Calculated properties

WMoS$_4$, atomically thin sheet, +2% biaxial strain in its plane | HSE | calculated minimum direct energy gap: 1.978 eV
wurtzite magnesium telluride (#186) | r²SCAN | calculated minimum direct energy gap: 3.171 eV [measured: band gap = 3.49 eV (β, wurtzite, direct)]
rock-salt CsCl (Fm-3m) | GW (G0W0@PBEsol) | calculated minimum direct energy gap: 7.668 eV [measured: CsCl (CsCl type, Pm-3m): band gap = 8.3 eV (mostly low-temperature values)]
NaLiSbNbS$_6$ (#146), +4.5% uniaxial strain along [0001], other dimensions held | HSE06@PBE | calculated minimum direct energy gap: 1.342 eV